PBEsol gives the (110) surface of TiVO4 in Pmma (5.3 Å film) a WF of 4.83 eV.